When Ga2SeS4 (space group C2/m) is calculated with rVV10 (remark: doubtful: the cell and its end members may not have kept one structure), the energy of mixing from Ga2Se5 and Ga2S5 in the C2/m structure is -64.73 meV/atom.